DFT results

film of YNi2(110) (Fd-3m) on CaCl2(110) (Pnnm)
functional: r2SCAN+rVV10 with HSE06 band edges
remark: this method failed a lab check: a barrier's change between two metals on one substrate
φBn: 1.60 eV
φBp: 5.45 eV

F-43m BeTe(111)B on P21/c BaO2H2(001)
functional: r2SCAN+rVV10
work of interfacial separation: 1.41 J/m2
shortest interfacial contact distance: 1.45 Å
interfacial dipole: 2.92 eV

ZrRh3(110) (Pm-3m) on top of CuInS2(110) (I-42d)
functional: r2SCAN+rVV10
shortest interfacial contact distance: 2.25 Å
interfacial dipole: -0.283 eV

Ag(110) (Fm-3m) on top of Bi2In4S9(101) (P21/m), coincidence cell 4
functional: r2SCAN+rVV10
shortest interfacial contact distance: 2.49 Å
interfacial dipole: 0.444 eV

InSe/MoO3 heterobilayer
functional: r2SCAN+rVV10
remark: unreliable, as it has next to no gap
areal binding energy: 8.96 meV Å⁻²
interfacial distance: 2.99 Å
interfacial dipole: -0.769 eV

Ta3Sc on amorphous HfO2
functional: r2SCAN with HSE06 band edges
remark: a learned potential made the glass; doubtful
φBp: 4.43 eV

Ba3MgNb2O9(01-11) (P-3m1) on top of WSe2(0001) (P63/mmc), coincidence cell 2
functional: r2SCAN+rVV10 with HSE06 band edges
ΔEv (Ba3MgNb2O9 relative to WSe2): -1.79 eV
ΔEc (Ba3MgNb2O9 relative to WSe2): 1.05 eV

KTaO3/La0.5Y0.5ScO3 on LaScO3(001)
functional: a dielectric-dependent hybrid+SOC
remark: this method failed a lab check: barrier for electrons
ΔEc (La0.5Y0.5ScO3 relative to KTaO3): 2.48 eV